Computed values

At the PET-MAD-S 1.6 (machine-learned potential) level, Zr4Al2SbP (Pm) shows a volume of 19.6 Å³/atom. At the GGA-PBEsol level, Mg incorporated on the Mn sublattice (MgMn) in Heusler Ni2MnSn (Fm-3m) (x_Mg = 12.5%) shows a density of states within about 0.4 eV of the Fermi level of 0.617 states/eV per atom, a spin polarisation near the Fermi level of -22.65 %, a net spin moment of the cell of 27.89 μB and a largest spin moment on one atom of 3.472 μB. At the PBE+D3(BJ) level, rhombohedral InSbTe3 (R3m) (remark: doubtful) shows a density of states within about 0.2 eV of the Fermi level of 0.168 states/eV per atom. According to LDA, a (110) surface slab of CsI (thickness of about 10 Å, with substitution of the outermost Cs by Rb) has an electron affinity of 1.95 eV. At the GGA-PBEsol level, a neutral O vacancy (VO) in rhombohedral KPd2O3 (R-3m) (24-atom supercell) shows a calculated gap between filled and empty levels of 0.050 eV. According to GGA-PBEsol, tetragonal Mg3ZnO4 (P4/mmm) has a volume of 9.5 Å³/atom. According to PBE+D3, an ultrathin sheet of monoclinic Sb4Se3Te3 (Pm) (1L) (remark: doubtful) has an ionization potential of 5.43 eV. At the PBE+D3 level, NaBa3SbO6 (R-3c) (remark: doubtful: it includes the strain energy of another functional's geometry) shows a formation energy of -2.28 eV/atom. At the GGA-PBEsol level, neutral antisite Pb on the Zr sublattice (PbZr) in a sheet of PbZrS2F2 (24-atom supercell) shows a calculated widest gap near the Fermi level of 1.638 eV and a calculated gap between filled and empty levels of 0.000 eV. At the GGA-PBEsol level, a (11-20)-oriented surface of 2H-CuAlO2 (P6_3/mmc) (4.3-Å-thick slab) shows an ionization potential of 4.65 eV. According to GGA-PBEsol, Mn incorporated on the Ag sublattice (MnAg) in tetragonal KAgO (I4/mmm) (1/12 substitution) has a lattice constant a of 9.739 Å, a lattice constant c of 5.452 Å, a mean distance from the doped site to its 2 nearest neighbours of 1.835 Å and a change in volume per atom of -0.106 %. At the PET-OMat-S (machine-learned potential) level, B1 YN shows a bulk modulus of 154 GPa. According to LDA, a (0001)-oriented surface of epsilon-Fe (9.6-Å-thick slab) (remark: doubtful) has a density of states within about 0.2 eV of the Fermi level of 1.621 states/eV per atom. At the r²SCAN level, a neutral Al vacancy in ScAlN2 (R3m) (28-atom cell) shows a mean outward shift of the defect site's first shell of neighbours of 0.399 Å and a largest shift of a host atom of 0.468 Å. At the GGA-PBE level, ferroelectric LiNbO3 (R3c) shows a calculated widest gap near the Fermi level of 3.454 eV and a calculated gap between filled and empty levels of 3.454 eV. When it is measured, the optical gap is 3.8 eV (single crystal, onset of fundamental absorption, approximate). According to GGA-PBE, a neutral Ge vacancy (VGe) (next to 1 Ge and 3 Si) in trigonal SiGe (P3m1) (32-atom supercell) has a calculated gap between filled and empty levels of 0.000 eV.